Computed values

Crystal, Space group, Case, Functional, Computed band gap [eV], measured
monoclinic HfSe2Te2Ti, Pm, "ultrathin sheet, thickness of 2 layers", LDA, 0.0, -
(010)-oriented beta-As2Ni surface, -, 8.6 Å thick film, GGA-PBEsol, 0.0, "bulk As2Ni (β, rammelsbergite, marcasite type, Pnnm): band gap = 0.05 eV (ceramic, approximate thermal gap from 400-500 K data, sintered sample, resistivity versus temperature)"